According to HSE06 hybrid DFT, Cd on the Ga site paired with Te on the P site in zinc-blende gallium(III) phosphide (F-43m, #216) (remark: shallow levels aren't counted) has a charge state with the lowest formation energy at every E_F in the gap of 0 e.